Q: What does DFT (PBEsol) give for AlAuMg₂Te₄ in No. 121?
A: The effective mass of electrons is 0.11 m_e.

Task: estimate the DFT (PBEsol) result for ZnBeS₂ in No. 31.
Answer: effective mass of electrons 0.39 m_e

Task: estimate the HISS result for La₂O₂Te (lanthanum oxytelluride) in No. 164 (remark: doubtful).
Answer: effective mass of electrons 0.69 m_e

Q: What does r²SCAN+rVV10 give for Ge2HfO4 in P42/mbc?
A: The effective mass of electrons is 0.63 m_e.

Task: estimate the DFT (r2SCAN) result for Zn2C3 in C2/m.
Answer: effective mass of electrons 0.86 m_e

Task: estimate the HISS result for Sn5SSe3Te in I4mm.
Answer: effective mass of electrons 0.17 m_e

Task: estimate the DFT (r2SCAN) result for Sn4CdPbS2Te4 in Cm (remark: doubtful).
Answer: effective mass of electrons 0.40 m_e

Task: estimate the DFT (r2SCAN) result for Sn₃CeO₈ in No. 221.
Answer: effective mass of electrons 0.21 m_e